Relaxed structures from a DFT study of Pd on Ge's site at the 30° Shockley partial in Ge (Fd-3m)

They can include metastable forms and reference structures, such as a clean host or a free molecule. Learned potentials proposed many of the starting structures, and made any amorphous part.

The defect in the dipole's cell (Ge575Pd, charge +2), relaxed in r2SCAN:
576
Lattice="21.4749 -19.7064 0.976 20.3655 19.7064 -0.8394 0 0 16.0607" pbc="T T T"
Ge 12.511 9.426 -0.334
Ge 28.771 10.243 -0.286
Ge 17.219 6.145 -0.163
Ge 26.49 6.963 -0.182
Ge 19.52 9.418 -0.154
Ge 26.467 9.413 -0.199
Ge 14.845 10.249 -0.227
Ge 21.84 10.232 -0.151
Ge 14.867 12.727 -0.213
Ge 24.165 13.513 -0.154
Ge 17.276 3.685 -0.089
Ge 24.241 3.683 -0.064
Ge 24.184 6.14 -0.13
Ge 19.541 6.957 -0.133
Ge 21.85 12.693 -0.125
Ge 17.211 13.522 -0.14
Ge 17.269 15.985 -0.067
Ge 24.206 15.971 -0.086
Ge 21.938 2.86 -0.042
Ge 19.61 16.809 -0.043
Ge 19.75 -0.416 0.094
Ge 15.2 0.405 0.078
Ge 22.053 0.402 0.078
Ge 19.892 -2.874 0.201
Ge 12.934 -0.43 0.155
Ge 12.97 -2.902 0.286
Ge 26.885 -2.869 0.293
Ge 29.328 -6.949 0.44
Ge 10.746 -6.305 0.455
Ge 31.661 -6.095 0.542
Ge 10.739 -3.897 0.454
Ge 31.666 -3.601 0.493
Ge 8.409 -7.029 0.576
Ge 6.142 -2.895 0.691
Ge 34.031 -2.828 0.865
Ge 6.209 -0.409 0.864
Ge 3.953 0.431 0.962
Ge 41.265 -0.422 1.078
Ge 38.966 0.416 1.124
Ge 4.235 2.889 1.197
Ge 34.226 -0.374 1.297
Ge 6.603 3.69 1.276
Ge 6.649 6.158 1.37
Ge 34.552 3.764 1.486
Ge 34.579 6.202 1.538
Ge 8.997 6.942 1.583
Ge 11.345 10.269 1.646
Ge 32.246 2.996 1.729
Ge 13.708 6.139 1.749
Ge 29.952 7.001 1.677
Ge 29.941 9.443 1.693
Ge 9.601 -0.653 1.788
Ge 11.433 2.812 1.754
Ge 13.753 3.672 1.835
Ge 27.655 6.163 1.822
Ge 16.036 6.962 1.825
Ge 16.022 9.43 1.796
Ge 18.353 10.238 1.847
Ge 25.309 10.227 1.817
Ge 25.31 12.678 1.837
Ge 18.454 2.863 1.945
Ge 27.694 3.714 1.894
Ge 20.707 6.137 1.886
Ge 23.021 6.954 1.877
Ge 22.997 9.41 1.856
Ge 18.37 12.702 1.872
Ge 20.696 13.517 1.888
Ge 23.073 16.807 1.94
Ge 25.405 2.869 1.952
Ge 20.767 3.678 1.954
Ge 20.751 15.978 1.96
Ge 16.288 -0.419 2.139
Ge 23.228 -0.418 2.096
Ge 30.064 -0.396 2.092
Ge 11.748 0.385 2.135
Ge 18.59 0.407 2.102
Ge 25.516 0.412 2.079
Ge 18.758 -16.822 2.181
Ge 21.081 -15.991 2.16
Ge 21.136 -13.53 2.247
Ge 21.068 -3.691 2.22
Ge 16.423 -2.878 2.23
Ge 23.381 -2.873 2.231
Ge 16.521 -12.693 2.302
Ge 23.462 -12.711 2.263
Ge 16.525 -10.242 2.333
Ge 23.481 -10.247 2.301
Ge 18.836 -9.423 2.295
Ge 18.813 -6.967 2.285
Ge 25.798 -6.969 2.334
Ge 14.173 -6.169 2.346
Ge 21.126 -6.15 2.277
Ge 14.128 -3.712 2.292
Ge 28.082 -3.684 2.342
Ge 25.809 -9.434 2.351
Ge 28.126 -6.149 2.419
Ge 9.582 -3.009 2.428
Ge 30.401 -2.824 2.426
Ge 32.223 0.639 2.365
Ge 30.492 -10.278 2.517
Ge 11.895 -9.468 2.452
Ge 11.881 -7.027 2.474
Ge 32.841 -6.951 2.581
Ge 7.253 -6.22 2.602
Ge 7.277 -3.78 2.647
Ge 35.188 -6.163 2.77
Ge 35.239 -3.696 2.85
Ge 7.579 0.377 2.793
Ge 37.605 -2.896 2.928
Ge 2.83 -0.425 2.954
Ge 0.543 0.417 3.005
Ge 37.884 -0.438 3.139
Ge 35.626 0.404 3.214
Ge 7.801 2.825 3.267
Ge 35.698 2.885 3.433
Ge 10.174 6.082 3.627
Ge 33.427 7.011 3.564
Ge 10.171 3.586 3.686
Ge 31.097 3.884 3.704
Ge 31.089 6.29 3.698
Ge 12.508 6.939 3.729
Ge 12.512 9.424 3.683
Ge 28.786 10.236 3.731
Ge 26.498 6.973 3.837
Ge 26.472 9.423 3.818
Ge 14.849 10.238 3.795
Ge 14.873 12.708 3.815
Ge 14.946 2.856 3.889
Ge 28.866 2.893 3.89
Ge 17.268 3.681 3.93
Ge 17.211 6.145 3.854
Ge 24.192 6.142 3.887
Ge 19.536 6.955 3.884
Ge 19.518 9.418 3.86
Ge 21.84 10.234 3.865
Ge 21.855 12.696 3.888
Ge 17.211 13.516 3.883
Ge 24.174 13.515 3.86
Ge 24.225 15.975 3.924
Ge 21.943 2.863 3.975
Ge 24.247 3.684 3.955
Ge 17.274 15.977 3.962
Ge 19.608 16.806 3.981
Ge 19.786 -0.413 4.108
Ge 26.639 -0.413 4.121
Ge 15.077 0.402 4.128
Ge 22.082 0.406 4.099
Ge 28.904 0.424 4.07
Ge 22.222 -16.818 4.161
Ge 17.633 -15.982 4.211
Ge 24.559 -15.988 4.186
Ge 17.595 -3.695 4.239
Ge 19.898 -2.871 4.217
Ge 12.767 -0.455 4.233
Ge 17.672 -13.524 4.291
Ge 24.621 -13.525 4.275
Ge 19.987 -12.704 4.263
Ge 26.96 -12.714 4.342
Ge 19.996 -10.243 4.3
Ge 15.367 -9.424 4.35
Ge 22.315 -9.427 4.305
Ge 15.345 -6.973 4.343
Ge 22.295 -6.966 4.294
Ge 17.652 -6.151 4.293
Ge 24.617 -6.155 4.326
Ge 24.562 -3.694 4.262
Ge 12.972 -2.903 4.308
Ge 26.878 -2.864 4.31
Ge 13.067 -10.264 4.431
Ge 26.987 -10.243 4.372
Ge 29.326 -9.431 4.496
Ge 29.335 -6.948 4.451
Ge 10.7 -6.175 4.479
Ge 31.673 -6.095 4.548
Ge 10.682 -3.712 4.486
Ge 31.686 -3.602 4.491
Ge 8.405 -7.023 4.595
Ge 6.186 -2.929 4.699
Ge 6.402 -0.46 4.812
Ge 34.08 -2.858 4.855
Ge 4.099 0.408 4.923
Ge 32.316 0.632 4.934
Ge 41.245 -0.428 5.139
Ge 34.464 -0.425 5.202
Ge 38.966 0.416 5.199
Ge 4.257 2.877 5.2
Ge 6.616 3.681 5.271
Ge 6.657 6.152 5.374
Ge 34.589 3.776 5.462
Ge 34.594 6.212 5.543
Ge 32.296 2.986 5.602
Ge 9.002 6.941 5.593
Ge 29.951 7.02 5.743
Ge 29.941 9.454 5.736
Ge 11.344 10.273 5.661
Ge 11.401 2.794 5.785
Ge 13.696 6.128 5.77
Ge 27.658 6.16 5.839
Ge 16.028 6.953 5.846
Ge 16.02 9.421 5.818
Ge 25.308 10.227 5.835
Ge 13.734 3.655 5.857
Ge 27.706 3.705 5.893
Ge 20.709 6.14 5.901
Ge 23.023 6.954 5.891
Ge 22.996 9.411 5.872
Ge 18.352 10.23 5.864
Ge 18.375 12.693 5.888
Ge 25.304 12.676 5.86
Ge 20.701 13.515 5.902
Ge 23.086 16.808 5.95
Ge 30.284 -0.359 5.981
Ge 18.458 2.866 5.959
Ge 25.414 2.866 5.97
Ge 20.77 3.681 5.969
Ge 20.762 15.976 5.973
Ge 16.323 -0.419 6.111
Ge 23.232 -0.416 6.137
Ge 18.614 0.41 6.093
Ge 25.528 0.41 6.127
Ge 18.762 -16.816 6.202
Ge 21.083 -15.984 6.181
Ge 21.069 -3.688 6.238
Ge 16.428 -2.877 6.238
Ge 23.382 -2.873 6.25
Ge 21.139 -13.523 6.265
Ge 16.534 -12.684 6.311
Ge 23.463 -12.701 6.282
Ge 16.529 -10.233 6.348
Ge 23.486 -10.237 6.317
Ge 18.841 -9.419 6.312
Ge 18.814 -6.962 6.305
Ge 25.811 -6.956 6.348
Ge 21.128 -6.147 6.296
Ge 14.134 -3.713 6.314
Ge 28.11 -3.66 6.348
Ge 11.576 0.358 6.256
Ge 11.896 -9.463 6.442
Ge 25.816 -9.424 6.368
Ge 11.885 -7.026 6.44
Ge 14.179 -6.168 6.355
Ge 28.143 -6.132 6.428
Ge 30.444 -2.799 6.42
Ge 30.493 -10.279 6.531
Ge 32.837 -6.948 6.598
Ge 7.248 -6.231 6.63
Ge 9.549 -3.001 6.577
Ge 7.255 -3.791 6.7
Ge 35.186 -6.169 6.791
Ge 35.239 -3.705 6.871
Ge 37.595 -2.891 6.95
Ge 2.908 -0.424 6.919
Ge 7.392 0.415 6.916
Ge 0.622 0.418 6.985
Ge 37.792 -0.422 7.187
Ge 9.529 -0.648 7.25
Ge 35.513 0.453 7.262
Ge 7.764 2.848 7.302
Ge 35.672 2.918 7.452
Ge 10.165 6.088 7.646
Ge 33.436 7.013 7.574
Ge 10.153 3.594 7.709
Ge 31.166 3.706 7.685
Ge 31.142 6.162 7.695
Ge 12.502 6.943 7.747
Ge 12.509 9.429 7.699
Ge 26.493 6.963 7.85
Ge 26.468 9.413 7.833
Ge 14.848 10.241 7.814
Ge 28.775 10.236 7.758
Ge 14.873 12.714 7.835
Ge 14.959 2.855 7.901
Ge 28.88 2.891 7.893
Ge 17.274 3.687 7.944
Ge 17.217 6.148 7.87
Ge 24.187 6.139 7.903
Ge 19.54 6.958 7.9
Ge 19.519 9.419 7.879
Ge 21.84 10.234 7.882
Ge 21.849 12.695 7.908
Ge 17.215 13.515 7.894
Ge 24.164 13.514 7.88
Ge 24.205 15.973 7.948
Ge 29.115 0.448 8.021
Ge 21.941 2.861 7.991
Ge 24.246 3.681 7.967
Ge 17.281 15.976 7.971
Ge 19.62 16.808 7.992
Ge 19.757 -0.412 8.136
Ge 26.796 -0.405 8.104
Ge 15.195 0.405 8.111
Ge 22.063 0.404 8.126
Ge 22.239 -16.816 8.171
Ge 17.625 -15.981 8.229
Ge 24.574 -15.988 8.191
Ge 19.895 -2.87 8.234
Ge 12.93 -0.43 8.187
Ge 17.669 -13.521 8.307
Ge 24.63 -13.525 8.285
Ge 19.986 -12.702 8.281
Ge 20 -10.24 8.316
Ge 22.32 -9.423 8.322
Ge 22.305 -6.96 8.309
Ge 17.644 -6.149 8.311
Ge 24.629 -6.145 8.339
Ge 17.589 -3.69 8.257
Ge 24.579 -3.682 8.274
Ge 12.969 -2.902 8.318
Ge 26.904 -2.861 8.32
Ge 26.968 -12.719 8.353
Ge 13.052 -10.247 8.445
Ge 26.991 -10.246 8.385
Ge 15.364 -9.429 8.366
Ge 15.336 -6.976 8.361
Ge 29.327 -9.429 8.509
Ge 29.334 -6.944 8.466
Ge 10.746 -6.305 8.488
Ge 10.738 -3.898 8.487
Ge 31.678 -3.586 8.51
Ge 8.411 -7.034 8.616
Ge 31.667 -6.083 8.566
Ge 6.141 -2.895 8.724
Ge 34.065 -2.851 8.865
Ge 6.206 -0.408 8.898
Ge 3.948 0.431 8.996
Ge 41.312 -0.427 9.118
Ge 34.366 -0.414 9.238
Ge 39.031 0.414 9.168
Ge 4.235 2.889 9.229
Ge 6.602 3.691 9.307
Ge 6.649 6.16 9.401
Ge 34.578 3.775 9.502
Ge 34.594 6.209 9.559
Ge 8.997 6.945 9.614
Ge 32.289 2.973 9.714
Ge 29.971 6.971 9.722
Ge 29.95 9.42 9.738
Ge 11.344 10.28 9.678
Ge 9.598 -0.653 9.819
Ge 11.432 2.812 9.785
Ge 13.707 6.14 9.78
Ge 27.666 6.152 9.845
Ge 16.023 9.428 9.836
Ge 25.309 10.226 9.849
Ge 13.751 3.673 9.867
Ge 27.712 3.7 9.903
Ge 20.707 6.138 9.918
Ge 16.035 6.962 9.861
Ge 23.021 6.953 9.908
Ge 22.997 9.41 9.887
Ge 18.352 10.238 9.881
Ge 18.37 12.701 9.909
Ge 25.31 12.678 9.87
Ge 20.696 13.518 9.922
Ge 18.454 2.864 9.976
Ge 25.422 2.864 9.975
Ge 20.768 3.679 9.984
Ge 20.752 15.978 9.999
Ge 23.073 16.808 9.976
Ge 23.289 -0.41 10.126
Ge 30.209 -0.362 10.122
Ge 18.586 0.407 10.133
Ge 25.606 0.411 10.106
Ge 18.77 -16.819 10.211
Ge 21.089 -15.987 10.192
Ge 16.285 -0.42 10.171
Ge 11.745 0.385 10.166
Ge 21.142 -13.526 10.279
Ge 16.533 -12.685 10.331
Ge 23.467 -12.707 10.295
Ge 23.486 -10.242 10.332
Ge 18.842 -9.418 10.326
Ge 18.819 -6.961 10.315
Ge 21.134 -6.144 10.307
Ge 14.127 -3.714 10.324
Ge 21.078 -3.684 10.25
Ge 16.422 -2.878 10.261
Ge 23.395 -2.868 10.261
Ge 32.433 0.621 10.286
Ge 16.531 -10.235 10.362
Ge 25.815 -9.428 10.381
Ge 25.807 -6.961 10.364
Ge 14.172 -6.171 10.378
Ge 28.136 -6.139 10.446
Ge 28.107 -3.671 10.366
Ge 30.492 -10.273 10.548
Ge 11.896 -9.471 10.486
Ge 11.88 -7.029 10.508
Ge 9.581 -3.01 10.46
Ge 30.429 -2.809 10.456
Ge 32.835 -6.936 10.615
Ge 7.253 -6.22 10.636
Ge 7.276 -3.78 10.679
Ge 35.183 -6.149 10.81
Ge 7.577 0.378 10.825
Ge 35.227 -3.676 10.886
Ge 37.606 -2.896 10.959
Ge 2.833 -0.424 10.997
Ge 0.546 0.417 11.056
Ge 37.927 -0.445 11.171
Ge 35.674 0.393 11.203
Ge 7.801 2.826 11.298
Ge 35.702 2.869 11.449
Ge 33.428 6.99 11.591
Ge 10.171 3.587 11.717
Ge 31.128 3.78 11.737
Ge 10.174 6.084 11.657
Ge 31.113 6.215 11.744
Ge 12.51 9.428 11.713
Ge 12.507 6.942 11.759
Ge 26.475 9.415 11.846
Ge 14.845 10.246 11.83
Ge 28.787 10.228 11.762
Ge 14.946 2.855 11.918
Ge 28.86 2.894 11.911
Ge 17.212 6.142 11.886
Ge 24.195 6.138 11.913
Ge 19.535 6.955 11.915
Ge 26.503 6.962 11.86
Ge 19.519 9.417 11.892
Ge 21.839 10.234 11.895
Ge 14.865 12.722 11.852
Ge 21.855 12.695 11.92
Ge 17.206 13.52 11.918
Ge 24.174 13.514 11.891
Ge 21.949 2.862 12.002
Ge 17.268 3.679 11.96
Ge 24.254 3.68 11.978
Ge 17.262 15.982 11.999
Ge 24.226 15.975 11.956
Ge 19.599 16.807 12.017
Ge 19.795 -0.414 12.129
Ge 22.096 0.405 12.112
Ge 22.222 -16.817 12.196
Ge 17.633 -15.983 12.24
Ge 24.559 -15.987 12.219
Ge 19.899 -2.872 12.244
Ge 26.745 -0.405 12.166
Ge 15.073 0.401 12.157
Ge 29.052 0.45 12.15
Ge 17.672 -13.527 12.321
Ge 24.622 -13.524 12.307
Ge 19.987 -12.703 12.295
Ge 19.998 -10.242 12.331
Ge 22.319 -9.423 12.336
Ge 22.302 -6.961 12.325
Ge 17.651 -6.155 12.323
Ge 17.595 -3.698 12.269
Ge 24.578 -3.683 12.291
Ge 12.97 -2.905 12.339
Ge 26.904 -2.859 12.34
Ge 12.765 -0.456 12.263
Ge 26.96 -12.712 12.374
Ge 26.987 -10.241 12.403
Ge 15.365 -9.434 12.38
Ge 15.344 -6.98 12.374
Ge 24.626 -6.146 12.356
Ge 13.065 -10.279 12.463
Ge 29.324 -9.429 12.527
Ge 29.33 -6.945 12.483
Ge 10.699 -6.178 12.51
Ge 10.682 -3.714 12.517
Ge 31.662 -3.59 12.536
Ge 8.406 -7.028 12.626
Ge 31.661 -6.087 12.59
Ge 6.185 -2.925 12.729
Ge 6.403 -0.458 12.845
Pd 32.037 0.519 12.754
Ge 34.018 -2.786 12.857
Ge 4.1 0.409 12.962
Ge 34.276 -0.279 13.095
Ge 41.225 -0.427 13.188
Ge 4.257 2.879 13.233
Ge 38.936 0.418 13.252
Ge 6.617 3.682 13.303
Ge 6.658 6.153 13.405
Ge 34.534 3.683 13.49
Ge 34.556 6.153 13.573
Ge 9.002 6.943 13.624
Ge 32.248 2.785 13.677
Ge 11.344 10.275 13.693
Ge 11.402 2.795 13.814
Ge 13.697 6.127 13.799
Ge 29.955 6.992 13.765
Ge 16.021 9.421 13.846
Ge 29.943 9.436 13.762
Ge 13.735 3.655 13.886
Ge 27.706 3.7 13.927
Ge 20.71 6.138 13.929
Ge 27.655 6.153 13.869
Ge 16.028 6.953 13.876
Ge 23.024 6.952 13.917
Ge 22.997 9.409 13.9
Ge 18.352 10.232 13.895
Ge 25.308 10.223 13.862
Ge 18.374 12.695 13.919
Ge 25.305 12.673 13.888
Ge 20.7 13.515 13.933
Ge 18.459 2.863 13.986
Ge 25.413 2.868 13.999
Ge 20.771 3.68 13.995
Ge 20.76 15.976 14.004
Ge 23.084 16.808 13.98
Ge 16.323 -0.422 14.135
Ge 23.235 -0.419 14.149
Ge 18.615 0.407 14.113
Ge 25.532 0.41 14.132
Ge 18.752 -16.817 14.236
Ge 21.077 -15.984 14.215
Ge 21.136 -13.523 14.298
Ge 16.507 -12.724 14.343
Ge 23.463 -12.7 14.313
Ge 23.487 -10.235 14.348
Ge 18.828 -9.436 14.343
Ge 18.807 -6.975 14.334
Ge 21.123 -6.154 14.325
Ge 14.133 -3.717 14.343
Ge 21.067 -3.694 14.266
Ge 16.427 -2.879 14.266
Ge 23.382 -2.876 14.275
Ge 30.321 -0.263 14.257
Ge 11.577 0.359 14.286
Ge 16.512 -10.262 14.378
Ge 25.819 -9.418 14.398
Ge 25.814 -6.948 14.38
Ge 14.177 -6.173 14.384
Ge 28.12 -3.638 14.387
Ge 11.894 -9.473 14.471
Ge 11.885 -7.033 14.47
Ge 28.15 -6.12 14.463
Ge 30.46 -2.755 14.486
Ge 30.493 -10.277 14.561
Ge 32.83 -6.944 14.63
Ge 9.55 -3 14.607
Ge 7.246 -6.226 14.655
Ge 7.255 -3.788 14.728
Ge 35.165 -6.124 14.812
Ge 35.194 -3.636 14.892
Ge 7.396 0.416 14.946
Ge 37.565 -2.877 14.978
Ge 2.9 -0.424 14.953
Ge 0.611 0.418 15.023
Ge 37.667 -0.404 15.205
Ge 9.533 -0.647 15.28
Ge 35.329 0.464 15.284
Ge 7.766 2.849 15.332
Ge 35.647 2.909 15.499
Ge 33.422 6.989 15.605
Ge 10.154 3.594 15.738
Ge 31.149 3.665 15.727
Ge 10.165 6.088 15.676
Ge 31.128 6.142 15.728
Ge 12.504 6.941 15.776
Ge 14.961 2.854 15.93
Ge 28.848 2.9 15.953
Ge 28.96 0.45 16.121
Ge 22.235 -16.817 16.202
Ge 24.571 -15.988 16.221
Ge 26.688 -0.421 16.156
Ge 17.607 -15.99 16.263
Ge 17.658 -13.532 16.34
Ge 24.628 -13.526 16.315
Ge 19.976 -12.709 16.311
Ge 19.993 -10.248 16.346
Ge 22.297 -6.968 16.339
Ge 17.639 -6.155 16.34
Ge 17.586 -3.695 16.285
Ge 24.564 -3.693 16.305
Ge 26.967 -12.721 16.383
Ge 26.988 -10.248 16.416
Ge 15.357 -9.44 16.396
Ge 22.313 -9.429 16.351
Ge 15.332 -6.984 16.39
Ge 24.619 -6.153 16.371
Ge 13.046 -10.262 16.474
Ge 29.324 -9.433 16.54
